| Compound | Space group | System | Theory | Remark | Result | experimental value |
|---|---|---|---|---|---|---|
| NiAgCu2Al2 | P4mm, no. 99 | superlattice period 1 + 1 | MACE-MPA-0 (machine-learned potential) | - | ΔEf -0.24 eV per atom | - |
| GeBiSbTe4 | - | 2D sheet, bilayer, 180° twist, Te above subsurface Te | rev-vdW-DF2 | doubtful | ionization potential (IP) 5.38 eV | - |
| Co2SSe | P-6m2 | - | PBE | - | electronic density of states near the Fermi level (within about 0.4 eV) 0.957 states/eV per atom | - |
| MgCdZn2O4 | P3m1, no. 156 | superlattice period 3 + 3 | SevenNet-0 (machine-learned potential) | - | volume 13.4 Å³/atom | - |
| antiperovskite Mn3GaC | Pm-3m, no. 221 | - | PBEsol | - | electronic density of states near the Fermi level (within about 0.4 eV) 0.884 states/eV per atom; spin polarisation of the electronic states near the Fermi level -27.17 %; largest atomic spin magnetic moment 1.336 μ_B | ordered moment 1.8 μB (cubic perovskite type, for Mn, 4.2 K, antiferromagnetic state, neutron diffraction) |
| InSe | - | 2D sheet, bilayer, one layer rotated by 180°, Se directly above Se | PBE+D3(BJ) | - | ionization potential (IP) 5.73 eV | - |
| Mn2NiCuBi2 | P-4m2, no. 115 | - | PBE | doubtful: it includes the strain energy of another functional's geometry | ΔEf 0.25 eV per atom | - |
| BiSbSe2Te | - | 2D sheet, bilayer, parallel stacking, Se over Sb | HSEsol | doubtful: it includes the strain energy of another functional's geometry | interlayer binding energy of the bilayer 0.050 J/m² | - |
| Co2Sb2PS | Pm, no. 6 | - | PET-OMat-S (machine-learned potential) | - | bulk modulus B 119 GPa | - |
| Ni2Cu2AlIn | P3m1, no. 156 | superlattice period 1 + 1 | PBEsol | - | ρ 7.975 g/cm3; average nearest-neighbor distance 2.497 angstrom; cell parameter a 2.774 angstrom; c 12.07 angstrom; average bond length from Al to its 12 closest atoms 2.642 angstrom; average bond length from In to its 12 closest atoms 2.747 angstrom | - |
| chalcopyrite AgAlS2 | I-42d | - | PBEsol | - | ρ 3.995 g/cm3; average nearest-neighbor distance 2.324 angstrom; cell parameter a 5.627 angstrom; c 10.45 angstrom; average bond length from S to its 4 closest atoms 2.386 angstrom | density 3.94 g/cm³ (chalcopyrite), a = 5.69 Å (chalcopyrite, X-ray diffraction) |
| CsKSn2P2 | P3m1, no. 156 | superlattice period 1 + 1 | r2SCAN | - | me* 0.15 m₀ | - |